First-principles data

| compound | space group | case | method | shortest Zn-O distance (among the unstrained crystal's neighbours, at the highest stress) [Å] | longest Zn-O distance (among the unstrained crystal's neighbours, at the highest stress) [Å] |
|---|---|---|---|---|---|
| hexagonal zinc oxide | P63mc, No. 186 | hexagonal wurtzite, uniaxial [0001] tension superimposed on a constant hydrostatic tensile preload of 2 GPa, other stresses relaxed, stress and strain zeroed after preloading | r2SCAN | 2 | 2.18 |